DFT results

ωB97M-V/SMD//B3LYP-D4 predicts that the aqueous cleavage of the Si-N bond of SiCl(OH)2-NHSiH3 (a cluster model of nitride with leftover Cl) by HF with H3PO4 (3 further explicit waters, etchant at 1 mol/L, its parts already together, associative path) (remark: this method missed its lab check) has a free energy of the adduct INT4 relative to the isolated reactants at 25 °C of -12.2 kJ/mol, a Gibbs energy at 25 °C of the fifth transition state, in which the silicon–nitrogen bond breaks, measured from the separate reactants of 12.3 kJ/mol and a ΔG$_{PC}$ relative to isolated reactants (T = 25 °C) of -36.8 kJ/mol.
PBE0-D3(BJ)/SMD//B3LYP-D4 predicts that the aqueous cleavage of the Si-N bond of Si(SiH3)2(NH2)-NHSiH3 (a cluster model of silicon-rich nitride) by water (helped by H3PO4) (3 further explicit waters, etchant at 1 mol/L, associative path) (remark: this method missed its lab check) has a free energy of the adduct INT4 relative to the isolated reactants at 25 °C of -10.4 kJ/mol, a Gibbs energy at 25 °C of the fifth transition state, in which the silicon–oxygen bond breaks, measured from the separate reactants of 15.4 kJ/mol, a free energy of intermediate 5 (adduct) at 25 °C with respect to the separated reactants of -13.0 kJ/mol and a ΔG$_{PC}$ relative to isolated reactants (T = 25 °C) of -34.3 kJ/mol.